Simulation summary

theta-Al2O3, aluminum monovacancy neighboring magnesium replacing aluminum, charge -1, spin 3/2, on the Al site with 4 O at a mean 1.77 Å and the Al site with 6 O at a mean 1.93 Å, about Cs symmetry, nucleus: Al with 6 O at 1.80 to 1.99 Å, part of the defect, 6.25 Å from the atom with the most spin / HSE06 hybrid DFT (remark: the ground state is unsure) / quadrupole coupling constant CQ(²⁷Al) -7.24 MHz / EFG asymmetry parameter η 0.45 / ∫(ρ↑ − ρ↓) dV over the atom's Voronoi cell -0.003 electrons / spin-up minus spin-down s occupation in the atom's PAW sphere -0.002 electrons / Np↑ − Np↓ in the atom's PAW sphere -0.003 electrons
wurtzite AlN (P6_3mc), yttrium replacing aluminum neighboring lithium replacing aluminum, charge -1, spin 1/2, about Cs symmetry, nucleus: Al with 4 N at 1.84 to 1.91 Å, 1.84 Å from the atom with the most spin, mean of 2 alike / HSE06 hybrid DFT / quadrupole coupling constant CQ(²⁷Al) 4.83 MHz / EFG asymmetry parameter η 0.82 / ∫(ρ↑ − ρ↓) dV over the atom's Voronoi cell -0.001 electrons / spin-up minus spin-down s occupation in the atom's PAW sphere -0.003 electrons / Np↑ − Np↓ in the atom's PAW sphere -0.006 electrons / Nd↑ − Nd↓ in the atom's PAW sphere 0.004 electrons